First-principles data

Calculations on InGaAlP3 (indium gallium aluminum phosphide) in Cm with PBE (remark: without LO-TO splitting) yield a maximum zone-center phonon frequency (no LO-TO splitting) of 412 cm^-1.
Calculations on Ta2S5 (tantalum sulfide) in Cmmm with SevenNet-l3i5 (machine-learned potential) (remark: without LO-TO splitting) yield a maximum zone-center phonon frequency (no LO-TO splitting) of 376 cm^-1.
Calculations on CsTlCl2 (cesium thallium chloride) in P-3m1 with PBEsol (remark: without LO-TO splitting) yield a maximum zone-center phonon frequency (no LO-TO splitting) of 150 cm^-1.
Calculations on SrBaHf2O6 (strontium barium hafnium oxide) in Fm-3m with PBEsol (remark: without LO-TO splitting) yield a maximum zone-center phonon frequency (no LO-TO splitting) of 846 cm^-1.
With MACE-MPA-0 (machine-learned potential), we obtain for Pb2InNbO6 (lead indium niobium oxide) in Amm2 (remark: without LO-TO splitting) a maximum zone-center phonon frequency (no LO-TO splitting) of 698 cm^-1.
Calculations on SrZnSn2O6 (strontium zinc tin oxide) in P4/mmm with SevenNet-0 (machine-learned potential) (remark: without LO-TO splitting) yield a maximum zone-center phonon frequency (no LO-TO splitting) of 775 cm^-1.
Calculations on Hf2Zr2C3N in R-3m with PET-OMat-S (machine-learned potential) (remark: without LO-TO splitting) yield a maximum zone-center phonon frequency (no LO-TO splitting) of 667 cm^-1.
With PET-OMAD-S (machine-learned potential), we obtain for Pt6GeSi2 in P-6 (remark: without LO-TO splitting) a maximum zone-center phonon frequency (no LO-TO splitting) of 366 cm^-1.